PBEsol run on ordered Ta0.5Nb0.5P (P-6m2, #187), +2.25% biaxial strain in the (0001) plane finished: perpendicular strain ε⊥ along the (0001) normal = -1.618 %
r2SCAN run on ordered ZnGa0.5In1.5O4 (R-3m, #166), -2.4% biaxial strain in the (0001) plane finished: perpendicular strain ε⊥ along the (0001) normal = 1.901 %
PBE+D3(BJ) run on dibismuth tritelluride (Bi2Te3) (R-3m, #166), +0.5% biaxial strain in the (0001) plane finished: perpendicular strain ε⊥ along the (0001) normal = -0.547 %
PBE run on ordered Sc0.5Al0.5N (P3m1, #156), -3% biaxial strain in the (0001) plane finished: perpendicular strain ε⊥ along the (0001) normal = 3.223 %
PBEsol run on Bi3Sb5 (R3m), -0.75% biaxial strain in the (0001) plane finished: perpendicular strain ε⊥ along the (0001) normal = 0.826 %
PBE run on ordered Cd0.2Zn0.8S0.8Te0.2 (R3m, #160), +1% biaxial strain in the (0001) plane finished: perpendicular strain ε⊥ along the (0001) normal = -0.610 %
PBEsol run on In2GaTe2Se (P3m1), -1.5% biaxial strain in the (0001) plane finished: perpendicular strain ε⊥ along the (0001) normal = 1.845 %
PBEsol run on PdGeO2 (R-3m, #166), +2.4% biaxial strain in the (0001) plane finished: perpendicular strain ε⊥ along the (0001) normal = -1.802 %
rev-vdW-DF2 run on NbWTe4 (P-6m2), -2% biaxial strain in the (0001) plane finished: perpendicular strain ε⊥ along the (0001) normal = 1.520 %
PBE run on Ga2Al3P3As2 (R3m), -1.5% biaxial strain in the (0001) plane finished: perpendicular strain ε⊥ along the (0001) normal = 0.726 %
PBEsol run on V2WNb2C5 (R-3m, #166), +2% biaxial strain in the (0001) plane finished: perpendicular strain ε⊥ along the (0001) normal = -1.682 %
PBE run on ordered Ta0.5Nb0.5C (P-6m2, #187), -0.8% biaxial strain in the (0001) plane finished: perpendicular strain ε⊥ along the (0001) normal = 0.260 %
rev-vdW-DF2 run on CrSe2 (P-3m1), +1.5% biaxial strain in the (0001) plane finished: perpendicular strain ε⊥ along the (0001) normal = -1.235 %
PBE+D3(BJ) run on tungsten(IV) sulfide (WS2) (P6_3/mmc, #194), +4.5% biaxial strain in the (0001) plane finished: perpendicular strain ε⊥ along the (0001) normal = -1.372 %
PBE run on ordered Mg0.5Zn0.5O (P3m1, #156), +2.4% biaxial strain in the (0001) plane finished: perpendicular strain ε⊥ along the (0001) normal = -2.767 %
PBE run on RhCo (R-3m, #166), +3% biaxial strain in the (0001) plane finished: perpendicular strain ε⊥ along the (0001) normal = -1.623 %